Calculated properties

With optB86b-vdW, we obtain for triclinic C5H3ClN2O2 (P1, triclinic) (at 2 GPa) a calculated band gap of 2.35 eV.